GGA-PBEsol predicts that cubic lithium gallium germanide (LiGaGe) (F-43m) (constrained to the LiAlGe lattice) has a calculated band gap E_g of 0.00 eV. GGA-PBEsol predicts that L12 MgAg3 has a room-temperature resistivity of 3.0 μΩ cm.